Computed values

Formula & Symmetry & Functional & Remark & Net moment [μB per atom] \\
\hline
Ca7Cu8ZnO16 & Pmm2 & DFT-HSE06 & - & 0.25 \\
FeVSi2O6 & Pbca & r2SCAN+U & - & 0.00 \\
N28 Si13 Ti1 W7 & R3, #146 & DFT-r2SCAN & - & 0.00 \\
C11 Ta5 Tm6 & C2/m, #12 & DFT-r2SCAN & 4f moments left out & 0.00 \\
K4 S14 Ti3 & C2/c, #15 & r2SCAN+rVV10 & - & 0.00 \\
Pd2Te3 & R-3 & DFT-r2SCAN & - & 0.00 \\
Al5 Cu1 S8 & F-43m, #216 & r2SCAN+rVV10 & - & 0.00 \\
Al1 B1 Mg1 O4 & Pnma, #62 & DFT-r2SCAN & - & 0.00 \\
Al1 Ca2 Cu1 O4 & P4/mmm, #123 & DFT-r2SCAN & - & 0.00 \\
BaSrCuMgO2SeF & P4/nmm & HSE06+D3 & - & 0.00 \\
Nb5 O8 Rb2 & P4/mmm, #123 & DFT-r2SCAN & - & 0.00 \\
Ni7Te & I4/m & DFT-r2SCAN & - & 0.53 \\